DFT results

DFT (r2SCAN) predicts that Sᵢ migration in moly disilicide (MoSi₂) in I4/mmm (at the highest saddle for in-plane diffusion in (001), S coordinated by 2 Si and 3 Mo, host Si displaced off lattice sites) has a shortest S-Si distance of 2.05 Å, a shortest S-Mo distance of 2.13 Å, a distance of S from the nearest ideal Si site (a vacated one) of 1.45 Å and a length of S's hop of 1.24 Å.